At the r²SCAN level, B on Si's site next to a vacancy of O in α-quartz SiO2 (P3221) (charge +1, C1 symmetry, local vibrational mode: the 2nd highest of 4) (remark: its lab check passed, but had no case like this) shows a vibrational frequency in the harmonic approximation of 1331 cm⁻¹ and a harmonic wavenumber ν̃ after ¹¹B → ¹⁰B isotope substitution of the defect boron atom of 1368 cm⁻¹. At the GGA-PBEsol level, the band of the rock of CH3 bonded to N (mixed with the rock of CH3 bonded to C; the lower in wavenumber of 2 such; 6 modes per cell) at the reacting site after the step Si-H* + Hf(NEtMe)4 → Si-Hf(NEtMe)3* + HNEtMe on Si(111):H with one H on every atop site (simulation cell of 1.2 nm²) (remark: the product may have lower forms) shows an intensity-weighted harmonic frequency ΣI_iω_i/ΣI_i of 1067 cm⁻¹. At the GGA-PBEsol level, the band of the scissor of NH2 bonded to Si (9 modes per cell) on β-Si$_{3}$N$_{4}$(0001) surface terminated with 6.0 NH$_{2}$ and 6.0 NH per nm² (simulation cell of 1.5 nm²) (remark: such values missed their lab check in r2SCAN+rVV10) shows an intensity-weighted harmonic frequency ΣI_iω_i/ΣI_i of 1453 cm⁻¹.